DFT results

| compound | symmetry | functional | result |
|---|---|---|---|
| MnSbTe | P3m1 | r²SCAN+rVV10 | states at the Fermi level per eV per atom of its element (Mn 3d) 0.24; states at the Fermi level per eV per atom of its element (Sb 5s) 0.027; states at the Fermi level per eV per atom of its element (Sb 5p) 0.49; states at the Fermi level per eV per atom of its element (Te 5s) 0.011; states at the Fermi level per eV per atom of its element (Te 5p) 0.43 |
| ScIrPtZn | F-43m | r2SCAN | states at the Fermi level per eV per atom of its element (Sc 3d) 0.19; states at the Fermi level per eV per atom of its element (Ir 5d) 0.21; states at the Fermi level per eV per atom of its element (Pt 5d) 0.23; states at the Fermi level per eV per atom of its element (Zn 3d) 0.005 |
| MoMnRh6 | P4/mmm | r2SCAN | states at the Fermi level per eV per atom of its element (Mo 4d) 0.53; states at the Fermi level per eV per atom of its element (Mn 3d) 0.31; states at the Fermi level per eV per atom of its element (Rh 4d) 0.64 |
| La4RhPd3 | Pmm2 | r2SCAN | states at the Fermi level per eV per atom of its element (La 5d) 0.81; states at the Fermi level per eV per atom of its element (La 4f) 0.073; states at the Fermi level per eV per atom of its element (Rh 4d) 0.19; states at the Fermi level per eV per atom of its element (Pd 4d) 0.092 |
| Hf3ZrZnGa11 | P4mm | r2SCAN | states at the Fermi level per eV per atom of its element (Hf 5d) 0.44; states at the Fermi level per eV per atom of its element (Zr 4d) 0.44; states at the Fermi level per eV per atom of its element (Zn 3d) 0.010; states at the Fermi level per eV per atom of its element (Ga 4s) 0.034; states at the Fermi level per eV per atom of its element (Ga 4p) 0.11 |
| TbH2 | Fm-3m | r2SCAN | states at the Fermi level per eV per atom of its element (Tb 5d) 0.59; states at the Fermi level per eV per atom of its element (H 1s) 0.005 |
| CsRbAs | Pmma | r²SCAN+rVV10 | states at the Fermi level per eV per atom of its element (As 4s) 0.001; states at the Fermi level per eV per atom of its element (As 4p) 0.89 |
| Ba2CuPtO6 | P-3m1 | r²SCAN+U | states at the Fermi level per eV per atom of its element (Ba 5d) 0.050; states at the Fermi level per eV per atom of its element (Cu 3d) 0.18; states at the Fermi level per eV per atom of its element (Pt 5d) 1.33; states at the Fermi level per eV per atom of its element (O 2p) 0.45 |
| Sc2MnFeGe2 | Ibam | r2SCAN | states at the Fermi level per eV per atom of its element (Sc 3d) 0.59; states at the Fermi level per eV per atom of its element (Mn 3d) 0.26; states at the Fermi level per eV per atom of its element (Fe 3d) 0.25; states at the Fermi level per eV per atom of its element (Ge 4s) 0.003; states at the Fermi level per eV per atom of its element (Ge 4p) 0.092 |
| La3Ni2Ru2P4 | P-3m1 | r2SCAN | states at the Fermi level per eV per atom of its element (La 5d) 0.81; states at the Fermi level per eV per atom of its element (La 4f) 0.083; states at the Fermi level per eV per atom of its element (Ni 3d) 0.47; states at the Fermi level per eV per atom of its element (Ru 4d) 0.93; states at the Fermi level per eV per atom of its element (P 3p) 0.26 |
| MgNi7B3 | I41/amd | r2SCAN | states at the Fermi level per eV per atom of its element (Ni 3d) 0.58; states at the Fermi level per eV per atom of its element (B 2p) 0.30 |
| BaCdSb2 | I4/mmm | r²SCAN+rVV10 | states at the Fermi level per eV per atom of its element (Ba 5d) 0.18; states at the Fermi level per eV per atom of its element (Cd 4d) 0.001; states at the Fermi level per eV per atom of its element (Sb 5s) 0.008; states at the Fermi level per eV per atom of its element (Sb 5p) 0.20 |